Simulation summary

With rev-vdW-DF2, we obtain for trigonal Al6Te2Se3S in P3m1 (remark: without LO-TO splitting) a top optical phonon of 444 cm-1.